r2SCAN+U gives Ba<sub>3</sub>Ti<sub>2</sub>MoO<sub>9</sub> (space group No. 12) a Ba RMS displacement per axis at 0 K of 0.034 Å, a Ti RMS displacement per axis at 0 K of 0.041 Å, a Mo RMS displacement per axis at 0 K of 0.030 Å and an O RMS displacement per axis at 0 K of 0.057 Å. DFT-r2SCAN gives KIn(SeO3)2 (space group Pnma) a K RMS displacement per axis at 0 K of 0.059 Å, an In RMS displacement per axis at 0 K of 0.036 Å, a Se RMS displacement per axis at 0 K of 0.041 Å and an O RMS displacement per axis at 0 K of 0.065 Å. DFT-r2SCAN gives K<sub>3</sub>Y(BO<sub>3</sub>)<sub>2</sub> (space group No. 58) a K RMS displacement per axis at 0 K of 0.064 Å, an Y RMS displacement per axis at 0 K of 0.037 Å, a B RMS displacement per axis at 0 K of 0.054 Å and an O RMS displacement per axis at 0 K of 0.065 Å. r2SCAN+rVV10 gives Sr<sub>2</sub>AlGeP (space group No. 11) a Sr RMS displacement per axis at 0 K of 0.046 Å, an Al RMS displacement per axis at 0 K of 0.056 Å, a Ge RMS displacement per axis at 0 K of 0.048 Å and a P RMS displacement per axis at 0 K of 0.053 Å. r2SCAN+U gives BiNi<sub>2</sub>FeO<sub>6</sub> (space group No. 146) a Bi RMS displacement per axis at 0 K of 0.026 Å, a Ni RMS displacement per axis at 0 K of 0.038 Å, a Fe RMS displacement per axis at 0 K of 0.039 Å and an O RMS displacement per axis at 0 K of 0.053 Å. DFT-r2SCAN gives CeHf<sub>7</sub>O<sub>16</sub> (space group No. 1) a Ce RMS displacement per axis at 0 K of 0.029 Å, a Hf RMS displacement per axis at 0 K of 0.027 Å and an O RMS displacement per axis at 0 K of 0.053 Å. DFT-r2SCAN predicts that ZnAlON (space group No. 29) has a Zn RMS displacement per axis at 0 K of 0.045 Å, an Al RMS displacement per axis at 0 K of 0.043 Å, an O RMS displacement per axis at 0 K of 0.053 Å and a N RMS displacement per axis at 0 K of 0.054 Å. r2SCAN+U gives BaMo(BO<sub>3</sub>)<sub>2</sub> (space group No. 2) a Ba RMS displacement per axis at 0 K of 0.040 Å, a Mo RMS displacement per axis at 0 K of 0.033 Å, a B RMS displacement per axis at 0 K of 0.053 Å and an O RMS displacement per axis at 0 K of 0.062 Å.